Calculated properties

r²SCAN+rVV10 run on Ba3SrS4 (Cmmm) finished: average on-site force constant of Ba = 79 N/m, average on-site force constant of Sr = 66 N/m, average on-site force constant of S = 66 N/m
r²SCAN+U run on Ba4FeTi2O10 (Cmce) finished: average on-site force constant of Ba = 100 N/m, average on-site force constant of Fe = 473 N/m, average on-site force constant of Ti = 383 N/m, average on-site force constant of O = 169 N/m
r²SCAN+U run on FeTi2O2(PO4)2 (P21/c) finished: average on-site force constant of Fe = 171 N/m, average on-site force constant of Ti = 410 N/m, average on-site force constant of P = 987 N/m, average on-site force constant of O = 325 N/m
r²SCAN+U run on Ca2Mn3O8 (C2/m) finished: average on-site force constant of Ca = 149 N/m, average on-site force constant of Mn = 461 N/m, average on-site force constant of O = 227 N/m
DFT-r2SCAN run on Ba4Ir3O10 (P21/c) finished: average on-site force constant of Ba = 88 N/m, average on-site force constant of Ir = 558 N/m, average on-site force constant of O = 169 N/m
r²SCAN+rVV10 run on C4H4CuN4O6 (Pmna) finished: average on-site force constant of Cu = 229 N/m, average on-site force constant of C = 831 N/m, average on-site force constant of O = 376 N/m, average on-site force constant of N = 799 N/m, average on-site force constant of H = 234 N/m
DFT-r2SCAN run on Tb3Au3Sb4 (I-43d) finished: average on-site force constant of Tb = 84 N/m, average on-site force constant of Au = 111 N/m, average on-site force constant of Sb = 114 N/m
r²SCAN+rVV10 run on GaPSe4 (I-4) finished: average on-site force constant of Ga = 154 N/m, average on-site force constant of P = 280 N/m, average on-site force constant of Se = 132 N/m
r²SCAN+rVV10 run on C8H7BrO (Cc) finished: average on-site force constant of C = 773 N/m, average on-site force constant of H = 227 N/m, average on-site force constant of O = 451 N/m, average on-site force constant of Br = 133 N/m
r²SCAN+U run on ferrous dititanate (C2/c) finished: average on-site force constant of Fe = 151 N/m, average on-site force constant of Ti = 342 N/m, average on-site force constant of O = 200 N/m
r²SCAN+rVV10 run on Ag2MgGeSe4 (I-4) finished: average on-site force constant of Ag = 49 N/m, average on-site force constant of Mg = 98 N/m, average on-site force constant of Ge = 205 N/m, average on-site force constant of Se = 125 N/m
r²SCAN+rVV10 run on antimony telluride iodide (C2/m) finished: average on-site force constant of Sb = 90 N/m, average on-site force constant of Te = 97 N/m, average on-site force constant of I = 35 N/m